At the TM level, a sheet of HRhS2 (Pmn21) (2 layers) (remark: doubtful) shows a hole conductivity effective mass (directional harmonic mean) of 1.282 mₑ.
According to r²SCAN, the (110) surface of Hf3RuPd2 (P4/mmm) (6.8 Å film) has a surface formation energy of 1.73 J/m2.
At the r²SCAN level, a thin film exposing the (11-20) face of MgZnIn (thickness ~9 Å, Tl replacing the outermost In atoms) shows an E_vac − EF of 4.08 eV.
At the MACE-MPA-0 (machine-learned potential) level, monoclinic Sc2CuC2 (No. 12) shows a V/N of 13.3 Å3/atom.
At the HSE level, a thin film exposing the (110) face of Sr2PdCuAs4 (thickness t ≈ 8 Å (ordered-cell indices), Pt substitution at the outermost Pd sites) shows a calculated energy band gap of 0.00 eV.
At the r2SCAN+D3(BJ) level, a neutral oxygen vacancy (VO) in tetragonal Cd2OTe (No. 122) (vs. pure elements, 32 atoms/cell) shows a formation energy of 3.06 eV.
At the HSE level, a thin film exposing the (10-11) face of ZrGe2O6 (with a thickness of about 12 Å, orientation given in the ordered crystal's own axes) shows a calculated Eg^dir of 5.039 eV.
According to GGA-PBEsol, a neutral yttrium vacancy (VY) (20-fold site) in monoclinic YAgAl2 (No. 12) (36-atom simulation cell) has a D(E) averaged from about 0.4 eV below to about 0.4 eV above EF of 0.543 states/eV per atom.
At the r²SCAN level, triclinic Rb2Bi2O5 (No. 1) (remark: doubtful: the cells may differ in a second way, such as a distortion that only some of them made, so their differences needn't come from the stated change) shows an electron effective mass m* of 1.63 mₑ.
According to EAM (force field), the (100) surface of Zr6PtPd (I4/mmm) (4.7 Å film) has a surface formation energy of 1.45 J/m2.
At the optB88-vdW level, Nb3Ir (Pm-3n) (remark: doubtful: the average over energy may be far from the value at the Fermi level itself, and can even change the other way) shows a D(E) averaged from about 0.4 eV below to about 0.4 eV above EF of 0.797 states/eV per atom.
At the HISS level, an atomically thin sheet of monoclinic ordered PtS0.75Se1.25 (No. 8) (1 ML) shows a calculated Eg^dir of 2.465 eV.
According to HSE, the (010) surface of MgCdZnTe3 (Imm2) (11.2 Å film) has a calculated Eg^dir of 2.536 eV.
According to r2SCAN+SOC, Cd substituting for Ga in In3Ga2AlSb6 (P-4m2) (1 in 4) (remark: doubtful: it includes the strain energy of another functional's geometry) has a substitution energy E_sub of 0.54 eV.
At the HSE level, triclinic Zn2As2O7 (No. 2) shows a calculated energy band gap of 4.09 eV.
According to GW (G0W0@PBE), gallium at the aluminum position (GaAl) in double perovskite Sr2AlTaO6 (1/4 substitution) has a calculated widest band gap in the vicinity of the Fermi level of 5.492 eV and a calculated occupied-unoccupied gap of 5.492 eV.